First-principles data

DFT-r2SCAN gives Hf5Sn3B in P63/mcm a resistivity ρ at 300 K of 64 μΩ·cm.

DFT-PBEsol predicts that TiV₂C₃ (titanium vanadium carbide) in P-3m1, #164 has a resistivity ρ at 300 K of 37 μΩ·cm.

DFT-r2SCAN gives Zr₄N₅ (zirconium nitride) in C2/m, #12 a resistivity ρ at 300 K of 91 μΩ·cm.

DFT-PBEsol gives Sm2Cu2Cd in P4/mbm a resistivity ρ at 300 K of 50 μΩ·cm.